## ZrNbC2 in R-3m, on the lattice of VNbC2
DFT (PBE) results
mean NN distance: 2.151 Å
average Zr-site bond length (6 nearest neighbors): 2.197 Å

## rhombohedral ordered SnS1.25Se0.75 in #160, ε_biax = +1.6% in the (0001) plane, all other strains zero
DFT (LDA) results
mean NN distance: 2.604 Å
shortest S nearest-neighbour distance: 2.564 Å
longest center-to-vertex distance in the S coordination polyhedron: 2.599 Å